| compound | system | theory | remark | result |
|---|---|---|---|---|
| hydroxylated (101) surface of α-cristobalite SiO2 with 4.9 single silanol groups nm⁻² | etch step (*O)3Si(OH) + HF(g) + HF(g) → (*O)2SiF(OH) + *OH + HF(g) (HF breaking the Si-O back bond, with a second HF as the proton's relay), periodic surface cell, 1.63 nm² in area | r²SCAN+rVV10 | - | ΔZPE of activation from the adsorbed state -0.07 eV; ΔZPE‡ (separated reactants → TS) 0.11 eV; zero-point correction to the co-adsorption energy of both molecules before reaction 0.18 eV; zero-point vibrational energy correction to the overall reaction energy, separated reactants to separated products 0.12 eV |
| Si(001)-(2×1)-H surface with SB steps (rebonded) | reaction Si2H6(g) + H* → Si2H5* + H2(g) (exchange with a surface group; the molecule's Si atom gives one of its own H atoms to the leaving group, and takes the surface's) at a surface Si atom that is rebonded to a step, slab model with a 4.73 nm² lateral cell | r²SCAN+rVV10 | - | zero-point vibrational energy (ZPVE) correction to the barrier height, measured from the adsorbed state -0.11 eV; difference in zero-point energy between the transition state and the separated reactants -0.08 eV; ZPE correction to the adsorption energy of the unreacted adsorbed state 0.03 eV; zero-point vibrational energy (ZPVE) correction to the reaction energy between separated reactants and separated products -0.11 eV |
| H-covered pseudomorphic Si0.5Ge0.5(001)-2×1 with the in-plane lattice of Si, film strain −2.0% | reaction H* + H* → H2(g) (recombinative desorption) at neighbouring atoms of two dimers in one row (Si-H and Ge-H), slab model with a 2.36 nm² lateral cell | r²SCAN+rVV10 | one random arrangement of the alloy | ZPE correction to Ea -0.08 eV; ZPE contribution to the reaction energy, taken to the separated products -0.15 eV |